Computed values

| Compound | Space group | Theory | Bulk modulus [GPa] | observed |
|---|---|---|---|---|
| KCN | Pmmn | HSE06+D3, Reuss's bound, as under hydrostatic pressure | 18 | KCN (NaCl type, Fm-3m): bulk modulus 14.3 GPa |